DFT results

Formula	Symmetry	Case	Method	Remark	Result
the gas-phase ligand exchange SiHCl(CH3)2 + AlH3 → SiH2ClCH3 + AlH2(CH3)	-	-	ωB97X-D3(BJ)	-	length of the newly formed Si–H bond in the first product 1.48 Å; Si-H Mayer BO (bond formed, product 1) 0.95; partial atomic charge (Hirshfeld) on Si in product 1 0.35 e; d(Al–C) of the new bond in the second product 1.95 Å; MBO(Al–C) for the new bond in the second product 1.07; Hirshfeld charge on Al in the second product 0.52 e
clean (100) surface of germanium with p(2×2) ordering of buckled dimers	-	N atom (bonded to 2 C and Zr, and to Ge of the surface; one of 2 alike) of intact adsorbed Zr(NMe2)4, surface coverage 0.78 nm⁻²	r2SCAN on r2SCAN+rVV10 geometries	-	atoms-in-molecules (AIM) charge on N in the ground state -1.30 e; net Bader charge of the core-ionized nitrogen atom, core-hole charge included -1.23 e; adsorbate's uptake of Bader electrons in response to core ionisation (overstates the charge transfer) 0.32
OH-terminated α-cristobalite SiO2(101) with 4.9 OH nm⁻² as single silanols	-	reaction O-SiH2(NEt2)* + H2O → O-SiH(NEt2)(OH)* + H2 (co-reactant's ligand exchange; following O-H* + SiH2(NEt2)2 → O-SiH2(NEt2)* + HNEt2; the grafted Si is bonded to one O of the surface), cell area 1.63 nm²	r2SCAN+rVV10	-	d_Si–O (newly formed bond, final state) 1.64 Å; d_H–O (newly formed bond, final state) 0.98 Å
breaking of the germanium–oxygen bond of Ge(OH)F2-OSiH3, a cluster mimicking the oxide formed from SiGe, by the F⁻ ion in water	-	explicit solvation by 3 further H2O, 1 mol/L etchant, second pathway other than the lowest identified, proceeding associatively	r2SCAN-D4/SMD//B3LYP-D4	this method missed its lab check	activation free energy at 25 °C (largest rise from the reactants or any earlier minimum) 29.4 kJ mol⁻¹
surface step WCl5* + Si* → WCl4* + SiCl* on the Si-terminated tetragonal WSi2(112) surface carrying 14.5 preadsorbed Si per nm²	-	supercell area of 1.24 nm²	harmonic transition-state theory on rev-vdW-DF2	this method missed its lab check on clean surfaces' barriers; the barrier may be too high, as the path starts above the reactants' lowest state; the surface itself rearranges; the search may have missed a lower arrangement of the layer; the path may rise further; only an estimate, as no saddle converged; further bonds break past the saddle	log10 of the forward reaction rate per site in s⁻¹ at unit coverages and 200 °C -5.2; log10 of the forward reaction rate per site in s⁻¹ at unit coverages and 300 °C -2.1; log10 of the forward reaction rate per site in s⁻¹ at unit coverages and 400 °C 0.1
bare α-Al2O3(0001)	-	ligand transfer O* + CCl4 → O-CCl3* + Cl*, which hands Cl to a top Al atom (originally bonded to 3 O), 1.37 nm² cell	RPBE//r2SCAN+rVV10	not checked against measurements; the saddle may be that of another motion	E(TS) − E(adsorbed state) 0.67 eV; apparent activation barrier relative to the separated reactants 0.77 eV
Co	Fm-3m	[111] tensile deformation with full transverse and shear relaxation	GGA-PBEsol	past the first instability in PBEsol	shortest interatomic distance d(Co–Co) at the highest stress for pairs that were neighbours before straining 2.38 Å; largest separation of initially neighboring cobalt atoms at the highest stress reached 2.86 Å
amorphous oxide with a metal composition of In:Ga:Zn = 2:3:1	-	O atom (bonded to 2 In and 1 Ga; to 2 In, 1 Ga and 1 Zn without the defect; 3.37 Å from the defect) at interstitial H (charge +1; as a hydroxyl; nearest metals Ga at 2.6 Å, Zn at 2.6 Å, In at 2.7 Å, In at 2.7 Å and In at 2.7 Å)	LAK on r2SCAN geometries	such values missed their lab check; a learned potential made the glass; the structure isn't a minimum in HSE06; includes a lasting rearrangement of the glass	¹⁷O NMR quadrupolar coupling parameter C_Q 3.08 MHz
zincblende InP	-	Mg–Si complex (MgIn–SiIn), charge 0, Cs symmetry, local vibrational mode: the 2nd highest of 12 found about its light atoms	r²SCAN	further local modes may be missing	fraction of the mode's kinetic energy localized on the defect's Si atom 0.58; kinetic energy distribution (KED) fraction for one phosphorus atom 2.31 Å from the defect's silicon 0.20; higher of the kinetic energy distribution (KED) fractions for the 2 phosphorus atoms 2.32 Å from the defect's silicon 0.09; fraction of the mode's kinetic energy on a P atom 2.32 Å from the defect's Si atom (smaller fraction of 2 such atoms) 0.08; angle of the mode eigenvector to a ⟨100⟩ axis at the defect's silicon atom 23 °
Zn monomer on bare TaC(100)	-	no reaction with the surface	RPBE	the same calculation in r2SCAN+rVV10 missed its lab check	binding energy relative to the free atom (positive = bound) 0.10 eV
polar orthorhombic (Pca21) HfO2 with Ba on 6.25% of the cation sites and W on 6.25% of the cation sites	-	stress-free, one quasi-random Hf28Ba2W2O64 cell, uniform polarization reversal with oxygen crossing the cation planes, through Pbcm	r²SCAN	not checked against measurements	polarization reversal barrier 139.7 meV per formula unit; ΔE between final and initial polarization states, E_final − E_initial, with dopants kept on their original sites -1.4 meV per formula unit; Ps along c (ΔP/2) 78.8 μC/cm2
amorphous In-Zn oxide (In:Zn = 5:1)	-	O atom (neighbours In at 2.08 Å (which has 5 O), In at 2.14 Å (6 O), In at 2.21 Å (6 O), In at 2.30 Å (6 O)), defect-free, quenched sample 5	r2SCAN ΔSCF	not checked against measurements; a learned potential made the glass	XPS chemical shift ΔEb of the O 1s level relative to its mean in the defect-free film 0.21 eV
polar orthorhombic Hf0.75Zr0.25O2 (space group 29) with cation-site Y at 12.5% and compensating O vacancies on 3.12% of the O sublattice	-	zero stress, single Hf21Zr7Y4O62 SQS, lowest-energy unconstrained switching path found, 32 f.u. reversed	HSE06 on r2SCAN+rVV10 geometries	not checked against measurements; its saddle is one of uniform reversal	polarization reversal barrier 30.6 meV per formula unit
single interstitial Ir atom in a-La2Si2O7	-	defect charge +1, EF at mid-gap, mean over cells (lowest-energy site in each)	DD-PBE0 on r2SCAN geometries	not checked against measurements; a learned potential made the glass	E_sol vs. isolated Ir atom -3.68 eV
clean (001) surface of monoclinic ZrO2	-	ordered monolayer of the thiol C10H5F17S (R-SH → RS* + H*, R = 1H,1H,2H,2H-perfluorodecyl, H* on a surface anion), 1.86 molecules/nm², 1 per cell	rev-vdW-DF2	-	n(gauche) for the tail bonds 0 per cell; average number of bonds between adsorbate and surface, Nb 2 per molecule; mean bond length between adsorbate S and surface Zr 2.75 Å
the transition state of the gas-phase ligand exchange BBr3 + AlI3 → BBr2I + AlBrI2	-	singlet path, step 2 of 2	ωB97X-D3(BJ)	-	magnitude of the imaginary vibrational frequency 128 cm⁻¹; sum of Hirshfeld charges on the atoms of the first reactant -0.08 e
CHCCHCHCC(ads) → CCCHCHCC(ads) + H(ads) on the Rh(100) surface	-	-	rev-vdW-DF2	not checked against measurements	reaction energy with each species adsorbed separately 0.11 eV
oxidation of the silicon model compound Si(SiH3)3–H at the Si–H bond with HO2⁻ in water	-	single-step oxidation in 1 M etchant, 6 extra water molecules treated explicitly	r2SCAN-D4/SMD//B3LYP-D4	this method missed its lab check	activation free energy at 25 °C (largest rise from the reactants or any earlier minimum) 54.6 kJ mol⁻¹; decadic logarithm of the Eyring–Polanyi rate per bond in s⁻¹ at 25 °C with etchant at 1 mol dm⁻³ 3.2
the aqueous cleavage of the In-N bond of InF2(H2O)-NHIn(OH)2(H2O) (a cluster model of InN) by HF	-	3 further explicit waters, etchant at 1 mol/L, a path on which the metal first binds the new group	ωB97M-V/C-PCM//B3LYP-D4	this method missed its lab check; includes the metal's uptake of water; the metal may hold too few waters; forms with a further bridge, which can be much lower, were left out	Gibbs free energy of the reactant complex relative to the separated reactants at 25 °C -90.6 kJ mol⁻¹; Gibbs energy of activation Δ‡G for TS1 measured from the isolated reactants (formation of the In-F bond, 25 °C) -70.4 kJ mol⁻¹; G_rel of the intermediate after coordination of a new non-water ligand to the metal and before bond cleavage (25 °C, reference: separated reactants) -107.8 kJ mol⁻¹; Gibbs energy change from the separated reactants to transition state 2 (In–N bond scission accompanied by 2 hydrogen transfers) at 25 °C -27.7 kJ mol⁻¹; ΔG of the product complex vs. separated reactants (25 °C) -119.4 kJ mol⁻¹
gaseous BMe2(Me-amd)	-	name: (N,N'-dimethylacetamidinato)dimethylborane	ωB97M-V//ωB97X-D3(BJ)	not checked against measurements	ionisation energy (vertical) 8.03 eV; adiabatic ionization potential 7.67 eV
amorphous Si3N4 surface terminated with 4.3 NH2 and 4.3 NH per nm²	-	etch step (*N)2(*NH)Si(NH2) + HF(g) + NH3(g) → (*N)2(*NH)SiF + NH3(g) + NH3(g) (HF replacing NH2, with NH3 as the proton's relay), reacting Si initially has N nearest neighbors at 1.71, 1.71, 1.81 and 1.85 Å and loses its bond to the one at 1.71 Å, 1.16 nm² cell	rev-vdW-DF2//r2SCAN+rVV10	r2SCAN+rVV10 missed its lab check on barriers; a proton is already shared or passed in the adsorbed state; its edge-sharing tetrahedra may be unusually reactive; one patch of a glass that a learned potential made; one site of one small amorphous model; the surface is metastable, as it has a lower form	E_act (adsorbed reactants → TS) 1.08 eV
α-quartz GeO2	P3121	F–Si complex (FO–SiGe), charge 0, spin 1/2, about C1 symmetry, nucleus: O with 2 Ge at 1.73 to 1.78 Å, 1.78 Å from the atom with the most spin	PBEsol on HSE06 geometries	this charge is never the stable one	¹⁷O isotropic hyperfine coupling constant -88.3 MHz; electron–nuclear dipolar coupling constant T for ¹⁷O (A∥ = A_iso + 2T) -14.3 MHz; ¹⁷O nuclear quadrupole coupling e²Qq/h -7.22 MHz; atomic spin population (Voronoi partitioning) 0.095 electrons
aqueous cleavage of the Ge-O bond of GeH2(GeH3)-OH (a cluster model of germanium) by water	-	associative pathway in pure water, 3 extra explicit H2O	LC-ωPBE-D3(BJ)/SMD//B3LYP-D4	this method missed its lab check; the change with temperature is unreliable	log₁₀(k_TST/s⁻¹) per bond (pure H₂O, 80 °C) -3.4; log₁₀(k_TST/s⁻¹) per bond (pure H₂O, 160 °C) -1.8
In-Zn-O in the amorphous phase (In:Zn at. ratio 1:1)	-	O atom (bonded to 2 In and 2 Zn; 2.68 Å from the defect) at an O vacancy holding two H (charge +2; as one H on metal and a hydroxyl; the missing O was bonded to 2 In and 2 Zn; nearest metals Zn at 1.9 Å, In at 2.1 Å, Zn at 2.6 Å, In at 3.0 Å and In at 3.6 Å)	LAK on r2SCAN geometries	such values missed their lab check; a learned potential made the glass	¹⁷O NMR quadrupolar coupling parameter C_Q 2.07 MHz
Cl-precovered Ir(111) (7.8 Cl per nm²) with adsorbed N2H4	-	supercell area of 1.03 nm²	RPBE//rev-vdW-DF2	the same calculation in rev-vdW-DF2 missed its lab check on clean surfaces; the layer rearranges into a higher form than its reference, and a lower one may exist; the search may have missed a lower arrangement of the layer	adsorption energy ΔE_ads (exothermic negative) -0.95 eV; ΔE_ads relative to the clean surface (positive = weaker adsorption) -0.21 eV
cubic Sc2O3	Ia-3	vacancy of O, net spin 0 μB at charge +2 and 1 μB at charge +1	HSE	-	(2+/+) thermodynamic transition level above the valence band edge 3.44 eV; (2+/+) thermodynamic transition level below the conduction band edge 2.27 eV
F on O's site in amorphous Ga-Zn oxide (Ga:Zn = 2:1)	-	mean over sites	r²SCAN	a learned potential made the glass; not checked against measurements	ΔE for filling V_O with ½F2 (q = 0 → +1, EF = E_CBM, negative if favorable) -4.34 eV; ΔE for filling V_O with ½F2 (q = +2 → +1, EF = E_CBM, negative if favorable) -4.78 eV
In-Zn-O in the amorphous phase (In:Zn at. ratio 1:2)	-	O atom (bonded to 3 In and 1 Zn; 3.06 Å from the defect) at interstitial H (charge +1; as a hydroxyl; nearest metals Zn at 2.4 Å, Zn at 2.5 Å, Zn at 2.6 Å, Zn at 2.7 Å and In at 2.7 Å)	LAK on r2SCAN geometries	such values missed their lab check; a learned potential made the glass	¹⁷O NMR quadrupolar coupling parameter C_Q -1.26 MHz
monoclinic HfO2	P21/c	Ba–vacancy complex (BaHf–VO), charge +1, spin 1/2, on the O site with 3 Hf at a mean 2.08 Å, about C1 symmetry, nucleus: Hf with 7 O at 2.05 to 2.26 Å, 2.25 Å from the atom with the most spin	DD-PBE0 on HSE06 geometries	this charge is never the stable one; the isotropic part lacks core polarization	A_iso(¹⁷⁷Hf) -11.2 MHz; dipolar ¹⁷⁷Hf hyperfine coupling constant T (A∥ = a_iso + 2T) 0.32 MHz
hydroxylated bixbyite In2O3(111) with 3.4 bridging OH/nm²	-	reaction O-H* + O-InMe(dmp)* → (O)2In(dmp)* + CH4 (later ligand exchange; following O-H* + InMe2(dmp) → O-InMe(dmp)* + CH4; the grafted In is bonded to one O and one OH of the surface; dmp = 3-dimethylaminopropyl), 1.78 nm² supercell	HSE06-D3(BJ)//r2SCAN+rVV10	not checked against measurements	reaction energy to infinitely separated products (best site among those sampled) 0.67 eV
H-Si(110) surface with each top Si atom singly terminated	-	etch step (*Si)(*SiH)2Si• + CH3F(g) → (*Si)(*SiH)2SiF + CH3(g) (the dangling bond taking F from CH3F), cell area 1.25 nm²	r2SCAN+rVV10	-	vibrational zero-point correction to ΔE‡ with respect to the pre-reaction adsorption complex -0.09 eV; ZPE(TS) − ZPE(separated reactants) -0.07 eV; zero-point vibrational energy (ZPVE) correction to the pre-reaction adsorption energy 0.02 eV; zero-point contribution to ΔE_rxn from separated reactants to separated products -0.18 eV
Mo3Si	Pm-3n	Cr3Si prototype, [110] tensile loading, all other stresses zero	GGA-PBEsol	-	true stress at 15% elongation 29.1 GPa; true stress at 17.5% elongation 30.5 GPa